Within r2SCAN-D4/SMD//B3LYP-D4 with no outer waters, the aqueous conversion of [Ti(H3SiO4)(OH)2(H2O)3]⁺ (distorted octahedral, singlet, ligand bound by 1 O, protonated at O ×3) to [Ti(H3SiO4)(OH)2(H2O)2]⁺ (trigonal bipyramidal, singlet, ligand bound by 1 O, protonated at O ×3) (balanced by liquid water; ligand, in any protonation state: silicate) (remark: not checked against measurements) is found to have a standard Gibbs energy change at 25 °C of 21.6 kJ/mol. A C atom (in C6H15NSi; bonded to 3 H and C; one of 4 alike) of reacted SiH3(NiPr2) (split into C6H15NSi (on Al and Ru) and 2 × H (on Ru)) on pristine RuAl (110) facet (θ = 1.00 nm⁻²) was studied in r2SCAN ΔSCF on r2SCAN+rVV10 geometries (remark: not checked against measurements; other products may be lower; the hole is probably overscreened in this small cell; a charge-transfer final state, so the main line may lie higher), where its core-level C 1s binding-energy shift (relative to C bonded to 3 H and C in gaseous SiH3(NiPr2), after adding the adsorbate-free surface's work function) equals -0.45 eV and its final-state (screening) part of the C 1s shift (relative to C bonded to 3 H and C in gaseous SiH3(NiPr2), after adding the adsorbate-free surface's work function) equals -1.53 eV. Within RPBE, adsorbed NH2 on the distorted bare c-TaN(100) surface (adsorbed as the whole molecule, 0.65 per square nanometre) (remark: the same calculation in r2SCAN+rVV10 missed its lab check; the thin slab distorts; the surface is metastable, as it has a lower form) is found to have an adsorption energy (negative if bound) of -3.11 eV. Within harmonic transition-state theory on rev-vdW-DF2, the reaction SiF2CH3* → CH3* + SiF2* on Si-terminated PtSi(011) (axes b < a < c) (remark: this method missed its lab check on barriers) is found to have a log10 of the forward rate constant in s⁻¹ (200 °C) of -0.8, a log10 of the forward rate constant in s⁻¹ (300 °C) of 1.4, a log10 of the forward rate constant in s⁻¹ (400 °C) of 3.0 and a log10 of the backward rate constant in s⁻¹ (300 °C, per site at unit coverages) of -0.8. an isolated pair of neutral Mg and Zn atoms (lowest electronic state found, relative to the separate atoms) was studied in scalar-relativistic CCSD(T) (remark: not checked against measurements), where its interaction energy (0.5 Å apart) equals 717.9 eV, its interaction energy (0.6 Å apart) equals 417.1 eV, its interaction energy (0.7 Å apart) equals 255.7 eV, its interaction energy (0.8 Å apart) equals 154.4 eV, its interaction energy (0.9 Å apart) equals 93.77 eV and its interaction energy (1 Å apart) equals 58.95 eV. VOCl3 on unpassivated, bare Cu(111) (adsorbed as the whole molecule, 1.14 per square nanometre) was studied in vdW-DF2 (remark: the same calculation in r2SCAN+rVV10 missed its lab check), where its adsorption energy (negative if bound) equals -0.99 eV. Within ωB97M-V//ωB97X-D3(BJ), the gas-phase dissociation Mo(EtCp)H2⁻ → MoH2⁻ + EtCp (remark: not checked against measurements; a ground state's spin is unsure) is found to have a dissociation energy at 0 K of 3.55 eV. Within rev-vdW-DF2//r2SCAN+rVV10, the reaction H2(g) + Cl* → H* + HCl(g) (exchange with a surface group; the molecule's H atom bonds to the surface group's Cl atom, and the rest of the molecule stays on the surface) at a surface Ga atom on otherwise unpassivated GaN(11-20) surface (adjacent N-H group, surface supercell of 1.14 nm²) (remark: not checked against measurements; the saddle covers only part of the step) is found to have an activation barrier (from the adsorbed state) of 1.10 eV, a transition-state energy (relative to the separated reactants) of 0.98 eV, a reverse barrier (from an intermediate) of 0.72 eV and an overall barrier (largest rise from any state to a later one, desorption included) of 1.22 eV. Within scalar-relativistic CCSD(T), an isolated pair of neutral Ni atoms (lowest electronic state found, relative to the separate atoms) (remark: not checked against measurements) is found to have an interaction energy (0.25 Å apart) of 8304.3 eV, an interaction energy (0.3 Å apart) of 5371.9 eV, an interaction energy (0.35 Å apart) of 3670.1 eV, an interaction energy (0.4 Å apart) of 2524.7 eV, an interaction energy (0.45 Å apart) of 1721.7 eV and an interaction energy (0.5 Å apart) of 1199.5 eV. Within r2SCAN + T-matrix and Boltzmann transport, Li on Si's site in diamond cubic Si (space group Fd-3m) (charge -1, 2 unpaired electrons, no free-carrier scattering, 1e20 defects/cm³) (remark: this method missed its lab check on dopants that give free carriers; leaves out scattering by the defect's spin or reorientation; rough, as its electronic state depends on the k-points; rough, as an atom is too loosely held to be harmonic) is found to have a lattice thermal conductivity at 300 K (with only the defect's mass change) of 139 W/(m K) and a lattice thermal conductivity at 300 K (with only the defect's force-constant change) of 40.1 W/(m K). Within r2SCAN meta-GGA, trigonal silicon(IV) oxide (space group P3_121, No. 152) (α-quartz structure, uniaxial tension along [2-1-13], all other stress components relaxed) (remark: not checked against measurements; the indices depend on the axes' setting, which may be turned 180° about c from the usual one; the crystal gives way abruptly) is found to have an engineering tensile strain at the peak stress of 31.9 %. Within r2SCAN meta-GGA, an unsupported 0.44-nm-thick nanosheet with (0001) faces, made of hexagonal niobium disilicide (space group P6_222, No. 180) (2 monolayers) is found to have a relaxed interlayer spacing (layers 1 and 2 from the top) of 2.153 Å. Within r2SCAN meta-GGA, wz-AlN:Zn,Ti with 8.33% Zn and 8.33% Ti as percentages of all cation sites (zero stress, single Al40Zn4Ti4N48 SQS, homogeneous polarization switching via the nonpolar h-BN-like phase) (remark: the same calculation in r2SCAN+rVV10 missed its lab check; real films switch at far lower fields) is found to have an intrinsic coercive field from the path's steepest slope (forward) of 25.3 MV/cm and an intrinsic coercive field from the path's steepest slope (backward) of 24.4 MV/cm. the reaction CH2C* → CHC* + H* on Si-terminated Mo3Si(110) was studied in r2SCAN+rVV10//rev-vdW-DF2 (remark: the same calculation in rev-vdW-DF2 missed its lab check), where its activation barrier from the adsorbed reactant equals 1.12 eV. Within RPBE//rev-vdW-DF2, the reaction MoBr* → Mo* + Br* on Mo/N-terminated β-Mo2N(001) is found to have an activation barrier from the adsorbed reactant of 0.64 eV. Within B3LYP-D4/C-PCM, the second intermediate in the aqueous cleavage of the Si-N bond of Si(NH2)2F-NHSiH3 (a cluster model of silicon nitride) by HF with H3O⁺ (3 further explicit waters, etchant at 1 mol/L, its parts already together, associative path; at this point: adduct) is found to have a Si-N distance (bond to the leaving group) of 1.766 Å, a Si-O distance (new bond) of 1.875 Å and an angle between the new bond and the bond to the leaving group of 178 degrees. Within HSE06 ΔSCF, an N atom (bonded to 3 Si at 1.69 to 1.97 Å; 2.0 Å from the defect's centre; 0.6 Å into the amorphous Si3N4 from the interface) at a Si dangling bond (backed by three N) (charge -1; 2.5 Å into the amorphous Si3N4 from the interface) in a stack of SiO2 on Si3N4 (model 2) (remark: atoms' shifts narrowly missed their lab check; one small model of the interface) is found to have a core-level N 1s binding-energy shift (relative to the same atom without the defect) of -1.65 eV. the gas-phase silylation B(CH3)3 + Si2H6 → CH3B(CH3)SiH3 + SiH3CH3 was studied in r2SCAN-D4//ωB97X-D3(BJ) (remark: not checked against measurements), where its reaction enthalpy at 298 K equals 31.9 kJ/mol. polar o-ZrO2 with 6.25% of the cations replaced by Si (film orientation (001), biaxial strain -2%, alloy model: one Zr30Si2O64 SQS, domain state: single, tensor axes: 1 = long axis, 3 = P direction from the fluorite reference) was studied in DFT-LDA (remark: not checked against measurements; functionals disagree widely), where its piezoelectric constant d33,f of a clamped film (along its normal) equals -4.82 pm/V. the reaction MoCl4* → MoCl3* + Cl* on Mo(110) precovered with 8.0 Cl per nm² (1.12 nm² cell) was studied in harmonic transition-state theory on r2SCAN+rVV10//rev-vdW-DF2 (remark: the same calculation in rev-vdW-DF2 missed its lab check on clean surfaces' barriers; the barrier may be far too high, as the path may not begin at the reactant's lowest pose; any barrier to entering the layer is left out; may be too fast, as any rise to the separated fragments isn't counted), where its log10 of the reaction probability per collision from the gas (300 °C, if the layer doesn't block it) equals -5.8. the gas-phase reaction TaCl4(NC4H8) → TaCl4 + NC4H8 (NC4H8: pyrrolidino) was studied in r2SCAN-D4//PBE0-D3(BJ) (remark: not checked against measurements), where its bond dissociation enthalpy at 298 K equals 301.3 kJ/mol. An O atom (bonded to 2 In and 1 Ga; 3.76 Å from the defect) at interstitial H (charge -1; as H on metal; nearest metals Ga at 1.8 Å, Zn at 1.9 Å, In at 2.0 Å, Ga at 3.3 Å and Zn at 3.7 Å) in amorphous In-Ga-Zn-O (In:Ga:Zn = 2:2:1) was studied in r2SCAN meta-GGA (remark: such values missed their lab check; a learned potential made the glass; usually not the lowest form at this charge), where its quadrupole coupling C_Q of ¹⁷O equals 5.14 MHz and its field-gradient asymmetry η equals 0.57. WF6 adsorbed on a full inhibitor layer of aniline (bound by aniline → C6H6N* + ½ H2; 4.5 per nm²), less one molecule per cell, on TiN(100) (clean surface) (1.78 nm² of surface per supercell) was studied in r2SCAN+rVV10 (remark: it binds more strongly between the inhibitors; the adsorbed precursor is ionized, so this holds only at about one per cell), where its shortest distance from the molecule's F to an inhibitor's H equals 2.41 Å, its height of the precursor's W above the undisturbed layer's top heavy atom equals 1.6 Å and its net Bader charge of the adsorbed molecule equals -0.45 e. tetragonal Ni2BaGe2 (space group I4/mmm, No. 139) (relaxed using the r2SCAN functional) was studied in r2SCAN meta-GGA, where its product ρλ of resistivity and mean free path (constant mean free path, along a) equals 10.7 ×10⁻¹⁶ Ω m², its product ρλ of resistivity and mean free path (constant mean free path, along c) equals 30.4 ×10⁻¹⁶ Ω m² and its product ρλ of resistivity and mean free path (constant mean free path, from the conductivity's mean over directions) equals 13.6 ×10⁻¹⁶ Ω m².